Simulation summary

crystal & space group & method & density of states within about 0.4 eV of the Fermi energy [states/eV per atom] \\
\hline
Zr$_4$O & R-3 & HSE06 & 0.399 \\